Simulation summary

Q: What does ωB97X-D3(BJ) give for gaseous ZnCl(NEt2)⁻ (doublet, anion of: chloro(diethylamido)zinc)?
A: The Zn–Cl distance is 2.310 Å, the Zn–N distance is 1.935 Å and the bond angle ∠(Cl–Zn–N) is 112 °.